First-principles data

When double perovskite Bi2CrFeO6 is calculated with vdW-DF-cx (remark: not the ground state; doubtful: it includes the strain energy of another functional's geometry), the formation energy is -1.54 eV per atom.